[PBEsol ΔSCF on r²SCAN+rVV10 geometries] bare Mo(110), C atom (in C2H5; bonded to 3 H and C, and to Mo of the surface) of reacted EtI (split into C2H5 (on Mo) and I (on Mo)), coverage 0.89 per nm² (remark: its lab check passed, but had no case like this; other products may be lower): C 1s core-level binding energy relative to EF (calibrated against one experimental peak) = 285.19 eV